## InSbTe<sub>2</sub> [P4/mmm]
GAM results
lowest optical-branch frequency at the BZ center (negative for an imaginary mode): -100.3 cm^-1